When tetragonal YBiTe (No. 129) (wavelength: 633, thickness: 10) is calculated with PBE, the lowest principal plasma energy is 1.21 eV, the R(633 nm) is 36 %, the −ε′/ε″ (633 nm) is 0.00, the lightness in CIE L*a*b* colour space is 70, the redness (a*) is -4 and the CIELAB yellow-blue coordinate b* is -6.
When cubic MgCuSn (No. 216) is calculated with r2SCAN, the lowest principal plasma energy is 7.10 eV, the integrated solar absorptance A_sol of an optically flat surface is 32 %, the −ε′/ε″ (800 nm) is 4.29, the R(800 nm) is 89 %, the T_vis (daylight, 10 nm thick film) is 69 % and the variation of reflectance R with polarisation at 800 nm is 0 points.
We ran PBEsol on cubic Y₂PdCd (No. 225) (wavelength: 633, thickness: 10) and found that its lowest principal plasma energy is 4.45 eV, its principal plasma energy ratio ħω_p,mid/ħω_p,max is 1, its R(633 nm) is 49 %, its −ε′/ε″ (633 nm) is 0.39, its lightness in CIE L*a*b* colour space is 68 and its redness (a*) is 8.
When trigonal MoNiP₈ (No. 163) (wavelength: 633, thickness: 10) is calculated with PBEsol, the lowest principal plasma energy is 1.55 eV, the principal plasma energy ratio ħω_p,mid/ħω_p,max is 0.91, the R(633 nm) is 53 %, the −ε′/ε″ (633 nm) is 0.00, the lightness in CIE L*a*b* colour space is 77 and the redness (a*) is 1.
We ran r2SCAN on cubic Li₂MgGe (No. 225) and found that its lowest principal plasma energy is 4.21 eV, its integrated solar absorptance A_sol of an optically flat surface is 51 %, its −ε′/ε″ (250 nm) is 1.30, its R(250 nm) is 66 % and its T_vis (daylight, 10 nm thick film) is 19 %.
We ran r2SCAN on Mg2Au2InGa (P-4m2) and found that its lowest principal plasma energy is 7.18 eV, its integrated solar absorptance A_sol of an optically flat surface is 21 %, its −ε′/ε″ (633 nm) is 2.90, its R(633 nm) is 86 % and its T_vis (daylight, 10 nm thick film) is 49 %.
When tetragonal Mg₂Ru₂Al (No. 139) is calculated with r2SCAN, the lowest principal plasma energy is 2.38 eV and the average interband ε_2 from 800 to 2500 nm is 28.6.
When tetragonal SrTl₂In₂ (No. 139) (wavelength: 300, thickness: 10) is calculated with PBEsol, the lowest principal plasma energy is 3.70 eV, the R(300 nm) is 69 %, the −ε′/ε″ (300 nm) is 1.35, the lightness in CIE L*a*b* colour space is 85, the redness (a*) is 0.00 and the CIELAB yellow-blue coordinate b* is -3.
We ran r2SCAN on monoclinic Ca₂Pt₂Sb (No. 15) and found that its lowest principal plasma energy is 1.91 eV, its −ε′/ε″ (532 nm) is 0.00 and its principal plasma energy ratio ħω_p,mid/ħω_p,max is 0.61.
We ran PBEsol on orthorhombic PdGe₂ (No. 58) (wavelength: 633, thickness: 10) and found that its lowest principal plasma energy is 4.70 eV, its R(633 nm) is 53 %, its −ε′/ε″ (633 nm) is 0.00, its lightness in CIE L*a*b* colour space is 80, its redness (a*) is -2 and its CIELAB yellow-blue coordinate b* is -2.
When hexagonal KMo₃S₃ (No. 176) (wavelength: 633, thickness: 10) is calculated with PBEsol, the lowest principal plasma energy is 0.04 eV, the width of the transparency window above the lowest plasmon is 0.98 eV, the R(633 nm) is 37 %, the −ε′/ε″ (633 nm) is 0.00, the lightness in CIE L*a*b* colour space is 71 and the redness (a*) is -3.
When tetragonal RbCd₂Bi₂ (No. 139) is calculated with r2SCAN+rVV10, the lowest principal plasma energy is 2.82 eV, the integrated solar absorptance A_sol of an optically flat surface is 58 %, the −ε′/ε″ (1550 nm) is 0.63, the R(1550 nm) is 67 % and the variation of reflectance R with polarisation at 1550 nm is 27 points.
We ran r2SCAN+rVV10 on monoclinic NaCa₃Cu₂O₆ (No. 8) and found that its lowest principal plasma energy is 0.18 eV, its integrated solar absorptance A_sol of an optically flat surface is 69 %, its −ε′/ε″ (633 nm) is 0.00 and its R(633 nm) is 27 %.
We ran r2SCAN on trigonal K₄B₃N₃ (No. 150) and found that its lowest principal plasma energy is 1.24 eV, its integrated solar absorptance A_sol of an optically flat surface is 18 %, its −ε′/ε″ (532 nm) is 4.13, its R(532 nm) is 80 %, its T_vis (daylight, 10 nm thick film) is 95 % and its variation of reflectance R with polarisation at 532 nm is 8 points.
We ran r2SCAN+rVV10 on tetragonal KCu₄S₃ (No. 123) and found that its lowest principal plasma energy is 1.22 eV, its integrated solar absorptance A_sol of an optically flat surface is 75 %, its −ε′/ε″ (633 nm) is 0.00 and its R(633 nm) is 14 %.
When tetragonal Pd₃Si (No. 140) (wavelength: 633, thickness: 10) is calculated with PBEsol, the lowest principal plasma energy is 2.29 eV, the R(633 nm) is 62 %, the −ε′/ε″ (633 nm) is 0.17, the lightness in CIE L*a*b* colour space is 82, the redness (a*) is -1 and the CIELAB yellow-blue coordinate b* is 6.